We ran PBEsol on Ti2NBr [P-6m2] ((0001) biaxial strain, ε = -1%) (remark: without LO-TO splitting) and found that its highest optical phonon frequency at Γ is 456 1/cm.

We ran PBE on CdZnPbGeO6 [R3] and found that its calculated band gap is 0.58 eV.

When Ca3FeGaO6 [R-3c] is calculated with PBE+U, the length of lattice vector a is 9.291 Å and the length of lattice vector c is 10.67 Å.

We ran r2SCAN on ThDy [Pm-3m] (remark: not the ground state) and found that its V/N is 32.3 Å³/atom.

We ran PBEsol on PbCdS2 [P3m1] (pressure: 2 GPa) (remark: doubtful) and found that its hole effective mass mh* harmonically averaged over directions is 0.618 m0.

We ran PET-OMat-S+D3(BJ) (machine-learned potential) on InGa4AlN6 [R3] and found that its lowest ω_opt(Γ) (< 0 if imaginary) is 126.3 1/cm.

We ran HSE06 on HfTi2VO8 [Pmmm] (+1.8% shear strain between [010] and [001]) and found that its largest on-site spin moment is 0.863 Bohr magnetons.

When ScNbCl8 [P2] is calculated with PBE+D3(BJ), the B0 is 12 GPa.